Y12Ag5In(010) surface in Immm by r2SCAN -> vacuum work function 3.37 eV